First-principles data

ZrTaC₂ [No. 166] by DFT (r2SCAN) => mean Bader basin volume (Zr) 11.2 Å³, mean Bader basin volume (Ta) 11.1 Å³, mean Bader basin volume (C) 12.9 Å³
Ti₆InGe [No. 38] by DFT (r2SCAN) => mean Bader basin volume (Ti) 14.3 Å³, mean Bader basin volume (In) 26.2 Å³, mean Bader basin volume (Ge) 24.8 Å³
Hf₂PdZnGe₂ [No. 26] by DFT (r2SCAN) => mean Bader basin volume (Hf) 14.9 Å³, mean Bader basin volume (Pd) 18.7 Å³, mean Bader basin volume (Zn) 13.8 Å³, mean Bader basin volume (Ge) 19.1 Å³
Li₃Sr₂Br₇ [No. 36] by r²SCAN+rVV10 => mean Bader basin volume (Li) 4.2 Å³, mean Bader basin volume (Sr) 19.7 Å³, mean Bader basin volume (Br) 43.2 Å³
Ca2ScIrO6 [P21/c] by DFT (r2SCAN) => mean Bader basin volume (Ca) 11.5 Å³, mean Bader basin volume (Sc) 8.1 Å³, mean Bader basin volume (Ir) 11.1 Å³, mean Bader basin volume (O) 12.8 Å³
CeFe₉Si₄ [No. 140] by DFT (r2SCAN) => mean Bader basin volume (Ce) 19.7 Å³, mean Bader basin volume (Fe) 11.8 Å³, mean Bader basin volume (Si) 14.8 Å³
Ba2Sn3Ge [Pmm2] by DFT (r2SCAN) => mean Bader basin volume (Ba) 30.4 Å³, mean Bader basin volume (Sn) 37.8 Å³, mean Bader basin volume (Ge) 32.7 Å³
SrCaAgBi [No. 216] by r²SCAN+rVV10 => mean Bader basin volume (Sr) 20.2 Å³, mean Bader basin volume (Ca) 16.0 Å³, mean Bader basin volume (Ag) 34.9 Å³, mean Bader basin volume (Bi) 47.0 Å³
Ag₇CuF₁₂ [No. 2] by r²SCAN+U => mean Bader basin volume (Ag) 17.2 Å³, mean Bader basin volume (Cu) 9.3 Å³, mean Bader basin volume (F) 12.7 Å³
CsCaTiCl₆ [No. 5] by r²SCAN+U+rVV10 => mean Bader basin volume (Cs) 38.9 Å³, mean Bader basin volume (Ca) 13.1 Å³, mean Bader basin volume (Ti) 9.6 Å³, mean Bader basin volume (Cl) 33.8 Å³
Ce₂Fe₁₂P₇ [No. 174] by DFT (r2SCAN) => mean Bader basin volume (Ce) 17.0 Å³, mean Bader basin volume (Fe) 10.5 Å³, mean Bader basin volume (P) 14.6 Å³
La6CS5 [C2/m] by DFT (r2SCAN) => mean Bader basin volume (La) 22.5 Å³, mean Bader basin volume (C) 22.2 Å³, mean Bader basin volume (S) 28.5 Å³
Ba₃CuPaS₆ [No. 9] by r²SCAN+rVV10 => mean Bader basin volume (Ba) 27.0 Å³, mean Bader basin volume (Cu) 17.2 Å³, mean Bader basin volume (Pa) 18.1 Å³, mean Bader basin volume (S) 31.0 Å³
C₉H₁₃NO₃ [No. 4] by r²SCAN+rVV10 => mean Bader basin volume (C) 9.6 Å³, mean Bader basin volume (H) 5.2 Å³, mean Bader basin volume (O) 15.4 Å³, mean Bader basin volume (N) 10.7 Å³
Cs₂CaV₂O₇ [No. 14] by DFT (r2SCAN) => mean Bader basin volume (Cs) 34.6 Å³, mean Bader basin volume (Ca) 12.3 Å³, mean Bader basin volume (V) 7.4 Å³, mean Bader basin volume (O) 17.7 Å³
Ti₅MoSn₂ [No. 139] by DFT (r2SCAN) => mean Bader basin volume (Ti) 13.0 Å³, mean Bader basin volume (Mo) 24.5 Å³, mean Bader basin volume (Sn) 25.7 Å³
Ca₄AuSnN₂ [No. 38] by DFT (r2SCAN) => mean Bader basin volume (Ca) 14.3 Å³, mean Bader basin volume (Au) 34.4 Å³, mean Bader basin volume (Sn) 34.4 Å³, mean Bader basin volume (N) 21.0 Å³
Y₁₂Co₆Te [No. 204] by DFT (r2SCAN) => mean Bader basin volume (Y) 20.4 Å³, mean Bader basin volume (Co) 26.5 Å³, mean Bader basin volume (Te) 45.5 Å³
Mg₄RhPd [No. 123] by DFT (r2SCAN) => mean Bader basin volume (Mg) 7.2 Å³, mean Bader basin volume (Rh) 38.2 Å³, mean Bader basin volume (Pd) 37.1 Å³
CaRh₂Ge₂ [No. 139] by DFT (r2SCAN) => mean Bader basin volume (Ca) 13.5 Å³, mean Bader basin volume (Rh) 19.6 Å³, mean Bader basin volume (Ge) 18.3 Å³
CuMg₂WO₆ [No. 1] by r²SCAN+U => mean Bader basin volume (Cu) 10.9 Å³, mean Bader basin volume (Mg) 4.7 Å³, mean Bader basin volume (W) 8.7 Å³, mean Bader basin volume (O) 13.4 Å³
MgScVO₄ [No. 12] by r²SCAN+U => mean Bader basin volume (Mg) 5.4 Å³, mean Bader basin volume (Sc) 8.1 Å³, mean Bader basin volume (V) 8.0 Å³, mean Bader basin volume (O) 14.4 Å³
K₄Y₃US₈ [No. 166] by r²SCAN+rVV10 => mean Bader basin volume (K) 20.7 Å³, mean Bader basin volume (Y) 14.7 Å³, mean Bader basin volume (U) 21.2 Å³, mean Bader basin volume (S) 33.4 Å³
Sr₃In₂ [No. 15] by DFT (r2SCAN) => mean Bader basin volume (Sr) 24.8 Å³, mean Bader basin volume (In) 55.3 Å³